compound; system; theory; remark; result
the reaction CH3OH* → CH3O* + H* on Mo(110) precovered with 10.7 F per nm²; 1.12 nm² cell; harmonic transition-state theory on r2SCAN+rVV10//rev-vdW-DF2; "the same calculation in rev-vdW-DF2 missed its lab check on clean surfaces' barriers; the layer has a lower arrangement that the search missed; the barrier may be too high, as the path starts above the reactants' lowest state; counts from the reactant's rearranged layer; the top may be too high, as its layer is in a higher form than the reactant's"; log10 k_b (s⁻¹ per site, unit coverages) at 300 °C -1.4
H-transfer step N2H4(ad) + hfac(ad) → NH2NH(ad) + hfacH(ad) on the (211) facet of Rh; Hhfac: hexafluoroacetylacetone (enol), hfac: hexafluoroacetylacetonate; harmonic transition-state theory on r2SCAN+rVV10//rev-vdW-DF2; "the same calculation in rev-vdW-DF2 missed its lab check on barriers; the slab's lower magnetic state isn't used"; log10 k_b (s⁻¹ per site, unit coverages) at 300 °C 7.8
reaction Ru(cymene)(chd)* → Ru(chd)* + cymene* on Ru(0001); chd: 1,3-cyclohexadiene, cymene: p-cymene; harmonic transition-state theory on RPBE//rev-vdW-DF2; "the path may rise further; only an estimate, as no saddle converged"; "log10 k_b (s⁻¹ per site, unit coverages) at 300 °C -16.0; log10 of the reactive sticking coefficient at 300 °C -23.1"
elementary step star-C4(ads) → CCC(ads) + C(ads) on Ir(211); star-C4: three bare carbon atoms around a fourth; harmonic transition-state theory on optB88-vdW//rev-vdW-DF2; the same calculation in rev-vdW-DF2 missed its lab check on barriers; log10 k_b (s⁻¹ per site, unit coverages) at 300 °C -1.3
reaction Ti(Cp)* → Ti* + (Cp)* on Si-terminated C54-TiSi2(111); -; harmonic transition-state theory on rev-vdW-DF2; "this method missed its lab check on barriers; the surface itself rearranges"; log10 k_b (s⁻¹ per site, unit coverages) at 300 °C 10.5
F loss from SiF4* to form SiF3* and F* on the Si-terminated (112) facet of tetragonal-phase MoSi2 already carrying 7.3 Si adatoms per nm²; simulation cell of 1.24 nm² in the surface plane; harmonic transition-state theory on optB88-vdW//rev-vdW-DF2; "the same calculation in rev-vdW-DF2 missed its lab check on clean surfaces' barriers; the surface itself rearranges; the layer rearranges into a lower form than its reference; the search may have missed a lower arrangement of the layer"; log10 k_b (s⁻¹ per site, unit coverages) at 300 °C 2.0
I loss from cyclic CH(SiI3)CHCHCHCH* to cyclic CH(SiI2)CHCHCHCH* and adsorbed I on Si-terminated NbSi2(10-12); -; harmonic transition-state theory on optB88-vdW//rev-vdW-DF2; "the same calculation in rev-vdW-DF2 missed its lab check on barriers; a bond is so stretched that an adsorbate may be little more than its pieces; the surface itself rearranges; the barrier may be too low, as DFT didn't follow the whole path"; log10 k_b (s⁻¹ per site, unit coverages) at 300 °C -4.6
TiBr2* + H* -> TiBr* + HBr* step on the Al-terminated Al3Ti(110) slab; -; harmonic transition-state theory on RPBE//rev-vdW-DF2; the program warned about an electronic state; log10 k_b (s⁻¹ per site, unit coverages) at 300 °C 10.4
SiHI2* → SiI2* + H* on Cu(111); -; harmonic transition-state theory on RPBE//rev-vdW-DF2; "only an estimate, as no saddle converged; a reactant or product has no intact minimum"; log10 k_b (s⁻¹ per site, unit coverages) at 300 °C 10.3
loss of one H atom from adsorbed SiH3I to the surface, forming SiH2I* and H*, on Si-terminated CoSi2(111); -; harmonic transition-state theory on RPBE//rev-vdW-DF2; the saddle is mainly another motion than the bond's breaking; "log10 k_b (s⁻¹ per site, unit coverages) at 300 °C 2.3; log10 of the reactive sticking coefficient at 300 °C -7.9"
reaction Cu(iPr-amd)* → Cu* + iPr-amd* on Al-terminated θ-CuAl2(001); iPr-amd: N,N'-diisopropylacetamidinate; harmonic transition-state theory on optB88-vdW//rev-vdW-DF2; "the same calculation in rev-vdW-DF2 missed its lab check on barriers; the surface itself rearranges; the saddle has no imaginary mode on a rigid slab"; log10 k_b (s⁻¹ per site, unit coverages) at 300 °C 6.3
reaction Ta((CH3)3CN)(N(CH3)2)2(NH2)* + H* → Ta((CH3)3CN)(N(CH3)2)(NH2)* + HN(CH3)2* on N-terminated ε-TaN(10-11); -; harmonic transition-state theory on rev-vdW-DF2; this method missed its lab check on barriers; log10 k_b (s⁻¹ per site, unit coverages) at 300 °C -4.6
decomposition of *CH2C to *CH2 and *C over PtSi(011) with Si termination (axis convention b < a < c); -; harmonic transition-state theory on rev-vdW-DF2; this method missed its lab check on barriers; log10 k_b (s⁻¹ per site, unit coverages) at 300 °C 3.3
PH2* → PH* + H* on the Mo/N-terminated β-Mo2N(001) surface; -; harmonic transition-state theory on RPBE//rev-vdW-DF2; "the program warned about an electronic state; the saddle is mainly another motion than the bond's breaking"; log10 k_b (s⁻¹ per site, unit coverages) at 300 °C 2.6
the reaction Si2H6* → 2 SiH3* on Si-terminated TaSi2(10-12); -; harmonic transition-state theory on rev-vdW-DF2; "this method missed its lab check on barriers; it probably has a faster way to split; no saddle, as the path falls straight to the products"; "log10 k_b (s⁻¹ per site, unit coverages) at 300 °C 7.2; log10 of the reactive sticking coefficient at 300 °C 0.0"
the reaction AlH3F* → AlH3* + F* on Al-terminated γ-TiAl(110); -; harmonic transition-state theory on r2SCAN+rVV10//rev-vdW-DF2; "the same calculation in rev-vdW-DF2 missed its lab check on barriers; the barrier may be far too high, as the path may not begin at the reactant's lowest pose; the slab's lower magnetic state isn't used"; log10 k_b (s⁻¹ per site, unit coverages) at 300 °C 9.6